Simulation summary

Compound & Case & Functional & Remark & Result \\
\hline
N on O's site in amorphous In-Ga oxide (In:Ga = 1:2) & at an O site originally bonded to Ga at 1.83 Å, In at 2.06 Å, In at 2.15 Å & HISS & a learned potential made the glass; not checked against measurements, and a related check on crystals missed; one site in one model & reaction energy of filling the O vacancy (negative if favourable) (from ½N2, charge 0 when empty and -1 when filled, Fermi level at the conduction band minimum) -1.05 eV; reaction energy of filling the O vacancy (negative if favourable) (from ½N2, charge +2 when empty and -1 when filled, Fermi level at the conduction band minimum) -2.03 eV \\
F on O's site in amorphous InGaZnO4 of low density (5.53 g/cm³) & at an O site originally bonded to Zn at 2.07 Å, In at 2.09 Å, In at 2.15 Å, Zn at 2.17 Å & DD-PBE0 & a learned potential made the glass; not checked against measurements; one site in one model & reaction energy of filling the O vacancy (negative if favourable) (from ½F2, charge 0 when empty and +1 when filled, Fermi level at the conduction band minimum) -3.77 eV; reaction energy of filling the O vacancy (negative if favourable) (from ½F2, charge +2 when empty and +1 when filled, Fermi level at the conduction band minimum) -4.98 eV \\
fluorine incorporated in place of oxygen in an amorphous oxide of In, Ga and Zn in the atomic ratio 2:1:1 & at an O position whose bonds measured 1.83 and 1.88 Å to Ga and 2.12 Å to In before the defect was introduced & HISS & a learned potential made the glass; not checked against measurements; one site in one model & reaction energy of filling the O vacancy (negative if favourable) (from ½F2, charge 0 when empty and +1 when filled, Fermi level at the conduction band minimum) -4.30 eV; reaction energy of filling the O vacancy (negative if favourable) (from ½F2, charge +2 when empty and +1 when filled, Fermi level at the conduction band minimum) -4.28 eV \\
F_O defect in amorphous In₂O₃ & site: O, original coordination: 4 In (2.06, 2.13, 2.21, 2.44 Å) & DD-PBE0 & a learned potential made the glass; not checked against measurements; one site in one model & reaction energy of filling the O vacancy (negative if favourable) (from ½F2, charge 0 when empty and +1 when filled, Fermi level at the conduction band minimum) -4.10 eV \\
substitutional nitrogen impurity (N_O) in an amorphous oxide of In and Zn in the atomic ratio 1:3 & O site, original bond lengths 2.02 Å (Zn) and 2.11, 2.11, 2.45 Å (In) & HSE06 & a learned potential made the glass; not checked against measurements, and a related check on crystals missed; one site in one model & reaction energy of filling the O vacancy (negative if favourable) (from ½N2, charge 0 when empty and -1 when filled, Fermi level at the conduction band minimum) 0.89 eV; reaction energy of filling the O vacancy (negative if favourable) (from ½N2, charge +2 when empty and -1 when filled, Fermi level at the conduction band minimum) 1.81 eV \\
Cl on O's site in amorphous In-Ga-Zn oxide (In:Ga:Zn = 3:1:1) & at an O site originally bonded to Ga at 1.83 Å, In at 2.07 Å, In at 2.20 Å & HSE06 (relaxed in HSE06) & a learned potential made the glass; not checked against measurements; one site in one model & reaction energy of filling the O vacancy (negative if favourable) (from ½Cl2, charge 0 when empty and +1 when filled, Fermi level at the conduction band minimum) -1.14 eV; reaction energy of filling the O vacancy (negative if favourable) (from ½Cl2, charge +2 when empty and +1 when filled, Fermi level at the conduction band minimum) -1.31 eV \\
chlorine incorporated in place of oxygen in an amorphous oxide of In, Ga and Zn in the atomic ratio 10:1:1 & O site, original bond lengths 1.86 Å (Ga) and 2.18, 2.24, 2.28 Å (In) & HSE06 & a learned potential made the glass; not checked against measurements; one site in one model; includes a lasting rearrangement of the glass & reaction energy of filling the O vacancy (negative if favourable) (from ½Cl2, charge 0 when empty and +1 when filled, Fermi level at the conduction band minimum) -2.02 eV; reaction energy of filling the O vacancy (negative if favourable) (from ½Cl2, charge +2 when empty and +1 when filled, Fermi level at the conduction band minimum) -1.63 eV \\
N_O defect in amorphous Ga₂O₃ & site: O, original bonds: O–Ga 1.81 Å, O–Ga 1.89 Å, O–Ga 1.90 Å & DD-PBE0 & a learned potential made the glass; not checked against measurements, and a related check on crystals missed; one site in one model & reaction energy of filling the O vacancy (negative if favourable) (from ½N2, charge 0 when empty and -1 when filled, Fermi level at the conduction band minimum) -0.92 eV; reaction energy of filling the O vacancy (negative if favourable) (from ½N2, charge +2 when empty and -1 when filled, Fermi level at the conduction band minimum) -5.06 eV \\
chlorine incorporated in place of oxygen in an amorphous oxide of In, Ga and Zn in the atomic ratio 3:2:1 & O site originally coordinated by Ga (1.82 Å), Zn (1.88 Å) and In (2.14 Å) & HISS & a learned potential made the glass; not checked against measurements; one site in one model & reaction energy of filling the O vacancy (negative if favourable) (from ½Cl2, charge 0 when empty and +1 when filled, Fermi level at the conduction band minimum) -1.71 eV; reaction energy of filling the O vacancy (negative if favourable) (from ½Cl2, charge +2 when empty and +1 when filled, Fermi level at the conduction band minimum) -2.35 eV \\
substitutional fluorine impurity (F_O) in an amorphous oxide of In and Ga in the atomic ratio 3:1 & O site, original bond lengths 1.85 Å (Ga) and 2.17, 2.31, 2.32 Å (In) & HSE06 & a learned potential made the glass; not checked against measurements; one site in one model & reaction energy of filling the O vacancy (negative if favourable) (from ½F2, charge 0 when empty and +1 when filled, Fermi level at the conduction band minimum) -4.29 eV; reaction energy of filling the O vacancy (negative if favourable) (from ½F2, charge +2 when empty and +1 when filled, Fermi level at the conduction band minimum) -4.32 eV \\
substitutional nitrogen impurity (N_O) in an amorphous oxide of Ga and Zn in the atomic ratio 2:1 & site: O, original bonds: O–Ga 1.84 Å, O–Ga 1.86 Å, O–Ga 1.87 Å & r²SCAN & a learned potential made the glass; not checked against measurements, and a related check on crystals missed; one site in one model & reaction energy of filling the O vacancy (negative if favourable) (from ½N2, charge 0 when empty and -1 when filled, Fermi level at the conduction band minimum) -1.26 eV; reaction energy of filling the O vacancy (negative if favourable) (from ½N2, charge +2 when empty and -1 when filled, Fermi level at the conduction band minimum) -2.58 eV \\
chlorine incorporated in place of oxygen in an amorphous oxide of In, Ga and Zn in the atomic ratio 1:3:6 & site: O, original coordination: 4 Zn (1.93, 1.98, 2.00, 2.11 Å) & DD-PBE0 & a learned potential made the glass; not checked against measurements; one site in one model & reaction energy of filling the O vacancy (negative if favourable) (from ½Cl2, charge 0 when empty and +1 when filled, Fermi level at the conduction band minimum) -2.00 eV; reaction energy of filling the O vacancy (negative if favourable) (from ½Cl2, charge +2 when empty and +1 when filled, Fermi level at the conduction band minimum) -4.03 eV \\